1. Ge7C (Pm): SCAN (remark: doubtful: it includes the strain energy of another functional's geometry) formation energy 0.3 eV/atom
2. TaNiCu4 (F-43m): r2SCAN+rVV10 formation energy 0.0 eV/atom
3. MgPdCuGe (F-43m): r2SCAN formation energy -0.3 eV/atom
4. Nb7Cr (Cmmm): HSE06 formation energy 0.2 eV/atom
5. Ni3O8 (R-3): r2SCAN (remark: not the ground state; doubtful: two programs disagree under PBEsol) formation energy -0.6 eV/atom
6. intermetallic PtAu2In (I-4m2): r2SCAN formation energy -0.2 eV/atom
7. Al3 As1 Ga1 Sb3 (P3m1): optB88-vdW formation energy -0.3 eV/atom
8. lanthanum aluminum indium telluride (LaAl2In3Te6) (Cm): LDA formation energy -0.5 eV/atom
9. intermetallic LaRu2Ga3 (P6/mmm): MS2 formation energy -0.4 eV/atom
10. silver cadmium iodide (AgCdI3) (C2/m): SevenNet-0+D3(BJ) (machine-learned potential) formation energy -0.7 eV/atom
11. intermetallic LiZrIrSn (F-43m): HSE06 (remark: doubtful: it includes the strain energy of another functional's geometry) formation energy -1.0 eV/atom
12. francium potassium fluoride (FrK3F4) (Cmmm): PET-MAD-S 1.6 (machine-learned potential) formation energy -2.8 eV/atom